HSE06 at r2SCAN's lattice predicts that the C–O complex (C_i–O_i) in Si-I (Cs geometry, charge q = 0) has an average C–Si bond length (3 bonds of the defect C, 64-site supercell, single k-point) of 1.768 Å and an average O–Si bond length (2 bonds of the defect O, 64-site supercell, single k-point) of 1.755 Å.